First-principles data

We ran rVV10 on TaMn2S6 (C2/m) and found that its density of states within about 0.4 eV of the Fermi level is 0.418 states/eV per atom, its spin polarisation near the Fermi level is -65.04 %, its shear modulus (Hill average) is 26.42 GPa, its Young's modulus (Hill average) is 65.77 GPa, its largest spin moment on one atom is 2.532 μB and its Poisson's ratio (Hill average) is 0.245. We ran r2SCAN+D3(BJ) on Y2H2SeS3 (Pm) (+1.5% strain applied along the [010] axis) and found that its longest distance from Se to its first shell of neighbours is 2.895 Å and its mean transverse strain is -0.273 %.